Simulation summary

r2SCAN+rVV10 gives the reaction Si2H6(g) → Si2H5* + H* (dissociative adsorption) at neighbouring atoms of two dimers in one row (bare Si and bare Si) on otherwise H-covered Si(001)-2×1 (2.36 nm² cell) a length of the newly formed Si-Si bond in the product of 2.35 Å and a formed H-Si bond length in the final state (FS) of 1.49 Å.